Simulation summary

(10-10) surface of AlN with one NH2 group bonded to each outermost aluminum and one hydrogen atom to each outermost nitrogen, band of the N-H stretch of weakly hydrogen-bonded NH bonded to Al and Hf (one mode per cell) at the reacting site before the step N-H* + N-Hf(NH2)3* → (N)2Hf(NH2)2* + NH3 (earlier: HfCl4 binds at N-H and loses Cl as HCl, then NH3 replaces the grafted group's Cl with NH2, releasing HCl (three times)), 0.9 nm² per periodic cell by PBEsol (remark: another conformer than in r2SCAN+rVV10) → ω_harm 3278 cm-1
hydroxylated α-cristobalite SiO2(101) (single silanols, 4.9 OH/nm²), band of the O-H stretch of hydrogen-bonded OH bonded to Si (mixed with the O-H stretch of hydrogen-bonded OH bonded to Ge; the lower in wavenumber of 2 such; one mode per cell) at the reacting site before the step Ge-O-H* + Hf(NMe2)4 → Ge-O-Hf(NMe2)3* + HNMe2 (earlier: GeCl4 binds at O-H and loses Cl as HCl, then H2O replaces the grafted group's Cl with OH, releasing HCl (three times)), 1.6 nm² per periodic cell by PBEsol (remark: such values missed their lab check in r2SCAN+rVV10) → ω_harm 3119 cm-1
4H-SiC [P63mc], C on Si's site next to a vacancy of Si, 4H polytype, charge -2, Cs symmetry, local vibrational mode: the highest of 4 found about its light atoms, mostly of atoms other than the defect's C, in a phonon gap by r2SCAN (remark: its lab check passed, but had no case like this; the ground state's spin is unsure; further local modes may be missing) → harmonic vibrational wavenumber 709 cm-1, harmonic frequency with ¹³C substituted for ¹²C at the defect C atom 708 cm-1
β-Si3N4(0001) with 6.0 NH2/nm² and 6.0 NH/nm², band of the C-H stretch of CH3 bonded to N (mixed with the antisymmetric C-H stretch of CH3 bonded to N; the higher in wavenumber of 2 such; 2 modes per cell) at the reacting site before the step N-Hf(NH2)(NMe2)2* + NH3 → N-Hf(NH2)2(NMe2)* + HNMe2 (earlier: Hf(NMe2)4 binds at N-H and loses NMe2 as HNMe2, then NH3 replaces the grafted group's NMe2 with NH2, releasing HNMe2), 1.5 nm² per periodic cell by rev-vdW-DF2 (remark: such values missed their lab check in r2SCAN+rVV10) → harmonic band position averaged over modes with intensities as weights 2993 cm-1
hydroxylated m-HfO2(-111) with 2.3 terminal and 2.3 bridging OH groups per nm², band of the C-C stretch of CH3 bonded to C (2 modes per cell) at the reacting site after the step O-H* + AlEt3 → O-AlEt2* + C2H6, 1.3 nm² per periodic cell by rev-vdW-DF2 (remark: such values missed their lab check in r2SCAN+rVV10; the product may have lower forms) → harmonic band position averaged over modes with intensities as weights 984 cm-1
wurtzite zinc monoxide [P6_3mc], N_O-Na_Zn complex, charge -1, C3v symmetry, local vibrational mode: the 2nd highest of 2, in a phonon gap by r2SCAN (remark: its lab check passed, but had no case like this) → harmonic vibrational wavenumber 367 cm-1, harmonic frequency ω with nitrogen-15 substituted for the defect's nitrogen-14 atom 362 cm-1
pristine Ir(111), band of the Mo-O stretch of O bonded to Ir and Mo (one mode per cell) at the reacting site after the step MoO2Cl2 → MoOCl2* + O*, 1.0 nm² per periodic cell by rev-vdW-DF2 (remark: such values missed their lab check in r2SCAN+rVV10; the product may have lower forms) → ω_harm 812 cm-1
pristine Ru(0001), band of the C-H stretch of CH3 bonded to N (the lower in wavenumber of 2 such; 2 modes per cell) at the reacting site before the step NMe2* → NMe* + CH3* (earlier: NMe2 is adsorbed alone), 1.0 nm² per periodic cell by r2SCAN+rVV10 (remark: such values missed their lab check in r2SCAN+rVV10) → harmonic band position averaged over modes with intensities as weights 2789 cm-1, 0→1 transition wavenumber (Morse oscillator estimate) 2624 cm-1, harmonic frequency of the deuterated isotopologue (D replacing H) 2029 cm-1
zinc-blende GaAs [F-43m], B on Ga's site next to Mg on Ga's site, charge -1, Cs symmetry, local vibrational mode: the 2nd highest of 6 by RPBE at r2SCAN's lattice → harmonic wavenumber for a supercell of 64 lattice sites with single-k-point sampling 518 cm-1
pristine Mo(110), band of the antisymmetric C-H stretch of CH3 bonded to Si (2 modes per cell) at the reacting site before the step F* + SiMe3* → SiMe3F (earlier: SiMe3F dissociates at its bond to F), 1.1 nm² per periodic cell by PBEsol (remark: such values missed their lab check in r2SCAN+rVV10) → harmonic band position averaged over modes with intensities as weights 3030 cm-1
pristine Rh(111), band of the symmetric Rh-N stretch of N bonded to two C and two Rh (mixed with the motion of the slab's own bonds; one mode per cell) at the reacting site before the step NMe2* + H* → HNMe2 (earlier: HNMe2 dissociates at a bond to H), 1.0 nm² per periodic cell by PBEsol (remark: such values missed their lab check in r2SCAN+rVV10) → ω_harm 317 cm-1
amorphous InGaZnO4 slab bearing 6.9 OH per square nanometer of surface, band of the bend of OH bonded to Ga and In (mixed with the scissor of SiH2 bonded to two O; the 2nd highest in wavenumber of 5 such; one mode per cell) at the reacting site after the step O-SiH2(NEt2)* + H2O → O-SiH2(OH)* + HNEt2 (earlier: SiH2(NEt2)2 binds at O-H and loses NEt2 as HNEt2), 1.2 nm² per periodic cell by r2SCAN+rVV10 (remark: such values missed their lab check in r2SCAN+rVV10; one small patch, and a learned potential made the glass; the product may have lower forms) → ω_harm 967 cm-1, harmonic frequency of the deuterated isotopologue (D replacing H) 718 cm-1
bare Cu(111), band of the rock of CH3 bonded to N (the highest in wavenumber of 3 such; one mode per cell) at the reacting site after the step SiMe3(NMe2) → SiMe3* + NMe2*, 0.9 nm² cell by r2SCAN+rVV10 (remark: such values missed their lab check in r2SCAN+rVV10; the product may have lower forms) → ω_harm 1212 cm-1, harmonic frequency of the deuterated isotopologue (D replacing H) 1056 cm-1
cubic Y2O3 [Ia-3], Al on Y's site, charge +2, C2 symmetry, local vibrational mode: the 2nd highest of 2, mainly a stretch of O-Al by PBEsol at r2SCAN's lattice (remark: its lab check passed, but had no case like this; may lie within the host's longitudinal optical band) → harmonic vibrational wavenumber 599 cm-1
zinc-blende GaP [F-43m], Be on Ga's site, charge -1, Td symmetry, local vibrational mode: the highest of 3, 3-fold degenerate by HSE06 at r2SCAN's lattice → harmonic wavenumber for a supercell of 64 lattice sites with single-k-point sampling 506 cm-1
OH/H-terminated Si(100)-(2×1) (one of each per dimer, all OH on the same side of the dimer row), band of the bend of SiH bonded to three Si (4 modes per cell) at the reacting site after the step O-H* + O-MoO2Cl* → (O)2MoO2* + HCl (earlier: MoO2Cl2 binds at O-H and loses Cl as HCl), 1.2 nm² per periodic cell by PBEsol (remark: the product may have lower forms) → harmonic band position averaged over modes with intensities as weights 575 cm-1
diamond(111) with each topmost C atom bonded to one H atom, band of the torsion of CH3 bonded to N (the higher in wavenumber of 2 such; 3 modes per cell) at the reacting site after the step C-H* + Hf(NMe2)4 → C-Hf(NMe2)3* + HNMe2, 0.9 nm² per periodic cell by PBEsol (remark: the product may have lower forms) → harmonic band position averaged over modes with intensities as weights 338 cm-1
hydroxylated α-Al2O3(0001) surface with 15.3 bridging OH groups per nm², band of the O-H stretch of weakly hydrogen-bonded OH bonded to two Al (2 modes per cell) at the reacting site before the step O-H* + (O)2MoF4* → (O)3MoF3* + HF (earlier: MoF6 binds at O-H and loses F as HF, then the grafted group loses F as HF to another O-H), 1.4 nm² per periodic cell by PBEsol (remark: such values missed their lab check in r2SCAN+rVV10) → harmonic band position averaged over modes with intensities as weights 3682 cm-1
zinc-blende SiGe, P_Si-F_i complex, an ordered alloy, charge 0, Cs symmetry, local vibrational mode: the 2nd highest of 7, mostly of atoms other than the defect's F and P by RPBE at r2SCAN's lattice → harmonic wavenumber for a supercell of 64 lattice sites with single-k-point sampling 424 cm-1
TiN(111) with a full layer of O where the next N would be and H on 1/3 of those O, band of the symmetric Ti-O stretch of OH bonded to three Ti (mixed with the Ti-O stretch of O bonded to three Ti; the higher in wavenumber of 2 such; 3 modes per cell), 0.9 nm² per periodic cell by PBEsol (remark: such values missed their lab check in r2SCAN+rVV10; an idealized termination) → harmonic band position averaged over modes with intensities as weights 484 cm-1
cubic indium monophosphide [F-43m], P_In-P_In complex, charge 0, C1 symmetry, local vibrational mode: the 2nd highest of 15 found about its light atoms by PBEsol at r2SCAN's lattice (remark: further local modes may be missing) → harmonic wavenumber for a supercell of 64 lattice sites with single-k-point sampling 377 cm-1
bixbyite diindium trioxide, Mo_In-Si_In complex, charge +2, C1 symmetry, local vibrational mode: the highest of 4 found about its light atoms, mainly a stretch of O-Si by HSE06 at r2SCAN's lattice (remark: its lab check passed, but had no case like this) → harmonic vibrational wavenumber 792 cm-1
otherwise hydrogen-covered germanium (110) face, band of the Ge-H stretch of GeH bonded to three Ge (2 modes per cell) at the reacting site after the step B2H6(g) → BH3* + BH3(g) (at two bonded surface atoms (bare Ge and bare Ge)), 1.4 nm² per periodic cell by PBEsol (remark: the product may have lower forms) → harmonic band position averaged over modes with intensities as weights 1988 cm-1
monoclinic zirconium(IV) oxide [P2_1/c], C_O-La_Zr complex, charge +3, at a 3-fold site of O, C1 symmetry, local vibrational mode: the highest of 3 by r2SCAN (remark: its lab check passed, but had no case like this; the structure may be metastable in r2SCAN) → harmonic vibrational wavenumber 1289 cm-1, harmonic frequency with ¹³C substituted for ¹²C at the defect C atom 1259 cm-1